When Ga₂InSc₃N₆ (space group P3m1) is calculated with PET-OMat-S+D3(BJ) (machine-learned potential), the lowest Γ-point phonon frequency excluding acoustic modes (imaginary reported as negative) is 70.36 1/cm.